Relaxed structures from a DFT study of a free-standing (100) film of 6 cation layers cut from polar orthorhombic (Pca21) HfO2; polar axis c, with 2 NH3 taken up on each face per 25 Å² cell

They can include metastable forms, forms that only their symmetry keeps from distorting, and reference structures, such as a clean host or a free molecule. Many lattices were held, and may come from another functional. Learned potentials proposed many of the starting structures, and made any amorphous part.

A film (12 H, 12 Hf, 4 N and 24 O atoms), relaxed in r2SCAN+rVV10:
52
Lattice="5.0147 0 0 0 5.0381 0 0 0 33.6" pbc="T T F"
H 0.33 3.102 7.001
H 2.185 4.403 7.092
N 0.096 2.748 7.92
H 2.231 0.8 7.968
H 0.316 1.75 7.977
N 2.441 4.834 7.972
H 4.091 2.797 8.059
H 3.459 4.771 8.096
O 2.566 2.319 9.122
O 4.981 0.216 9.264
Hf 1.277 3.749 9.807
Hf 3.727 1.273 10.413
O 4.851 2.907 10.915
O 2.392 4.869 11.115
O 2.467 2.373 11.788
O 4.748 0.418 12.1
Hf 3.699 3.742 12.65
Hf 1.309 1.254 13.023
O 0.301 2.979 13.584
O 2.668 4.996 13.953
O 2.666 2.491 14.348
O 0.318 0.478 14.765
Hf 1.33 3.752 15.322
Hf 3.685 1.24 15.645
O 4.694 3.001 16.209
O 2.336 5.014 16.638
O 2.336 2.495 16.959
O 4.693 0.482 17.389
Hf 3.685 3.759 17.953
Hf 1.33 1.233 18.276
O 0.318 2.996 18.832
O 2.665 5.009 19.25
O 2.667 2.475 19.646
O 0.301 0.458 20.013
Hf 1.308 3.772 20.575
Hf 3.698 1.221 20.948
O 4.747 2.935 21.498
O 2.466 4.889 21.809
O 2.391 2.346 22.484
O 4.85 0.386 22.684
Hf 3.725 3.79 23.185
Hf 1.275 1.228 23.793
O 4.978 2.733 24.336
O 2.564 4.836 24.477
H 4.089 0.275 25.541
H 3.457 2.251 25.502
N 2.439 2.313 25.627
H 2.229 3.316 25.632
H 0.314 4.266 25.623
N 0.093 0.227 25.679
H 2.185 1.88 26.507
H 0.327 0.58 26.599
